With HSE06//r2SCAN+rVV10, we obtain for the reaction H(surface) + HCl(g) → Cl(surface) + H2(g) on (2×1) Ge(100) with H on every dimer atom, one each, after 4.7 nm⁻² of the H is displaced by Cl (periodic surface cell, 1.28 nm² in area) (remark: r2SCAN+rVV10 missed its lab check on metals) a mean reaction energy (from zero up to this coverage) of -0.45 eV and a mean reaction energy (from 3.1 per nm² up to this coverage) of -0.36 eV.